First-principles data

We ran the Bethe-Salpeter equation (on r²SCAN's bands) on CsSiPTe (space group C2, no. 5) and found that its binding energy of the lowest singlet exciton by the Bethe-Salpeter equation is 0.496 eV, its height of the first bright exciton above the lowest singlet is 0.000 meV, its total oscillator strength of the first bright exciton is 0.39 per nm³, its best-polarised oscillator strength of the first bright exciton is 1.2 per nm³ and its height of the lowest singlet exciton above the lowest triplet is 131.8 meV.